We ran HSE06 (partly with r²SCAN force constants) + T-matrix and Boltzmann transport on a vanadium-for-indium substitution in ZnInGaO4 in R3m (ordered model, q = +2, n_def = 1×10²⁰ cm⁻³, without phonon-carrier scattering) (remark: the same calculation in r2SCAN missed its lab check on dopants that give free carriers; the defect's scattering is probably a little low; the change in the bonds probably reaches beyond the atoms calculated; the real, disordered material conducts heat much less well) and found that its mean inverse phonon lifetime at 1 THz from defect-induced force-constant changes alone is 1.3 ns⁻¹ and its mean inverse phonon lifetime at 1.5 THz from defect-induced force-constant changes alone is 9.2 ns⁻¹.